Simulation summary

Within DFT-r2SCAN, Ag2Zn3F8 (C2/m) is found to have a B0 of 65 GPa.
Within r2SCAN+rVV10, Li2ZnSiS4 (Pc) is found to have a B0 of 49 GPa.
Hg2CdSeS2 (I-4m2) was studied in r2SCAN+rVV10, where its B0 equals 58 GPa.
Within DFT-r2SCAN, Ba2Ag12In7 (P-6) is found to have a B0 of 64 GPa.
Within DFT-PBEsol, TiGa4C4 (P-3m1) is found to have a B0 of 166 GPa.
Within DFT-r2SCAN, CaMgGa3 (I-4m2) is found to have a B0 of 56 GPa.
Ga4Bi3As (I-42m) was studied in r2SCAN+rVV10, where its B0 equals 50 GPa.
Within DFT-r2SCAN, Pt2NiSn (I4/mmm) is found to have a B0 of 205 GPa.
Within DFT-r2SCAN, NaCaAlF6 (P321) is found to have a B0 of 65 GPa.
LiPdAg3 (I4mm) was studied in r2SCAN+rVV10, where its B0 equals 94 GPa.
KLiSi2O5 (P2_1) was studied in DFT-r2SCAN, where its B0 equals 46 GPa.
Within r2SCAN+D4, BiScTe3 (R3m) is found to have a B0 of 29 GPa.
Within DFT-r2SCAN, AgZr7O16 (P1) is found to have a B0 of 195 GPa.
Nb5Be2Sb (I4/mcm) was studied in r2SCAN+rVV10, where its B0 equals 175 GPa.
CaPd5 (P6/mmm) was studied in DFT-r2SCAN, where its B0 equals 129 GPa.
Cr2GeC MAX phase (P63/mmc) was studied in DFT-r2SCAN, where its B0 equals 95 GPa. Experimentally, Cr2GeC (P63/mmc) has a bulk modulus of 165 GPa (sound velocities).
Within r2SCAN+rVV10, CsSb2Se4 (P-1) is found to have a B0 of 22 GPa.
Au3Sn4 (R-3m) was studied in r2SCAN+rVV10, where its B0 equals 86 GPa.
Within DFT-r2SCAN, Sr2Rh3Ga9 (C2/c) is found to have a B0 of 99 GPa.
Within DFT-r2SCAN, La24DyGa7O48 (Cm) is found to have a B0 of 122 GPa.
AuTi5N4 (P63/mmc) was studied in DFT-PBEsol, where its B0 equals 243 GPa.
Within r2SCAN+D4, TaNbS4 (Pm) is found to have a B0 of 48 GPa.
Within r2SCAN+rVV10, SrInF5 (C2/c) is found to have a B0 of 99 GPa.
Within r2SCAN+rVV10, Ba6YO7 (R-3) is found to have a B0 of 82 GPa.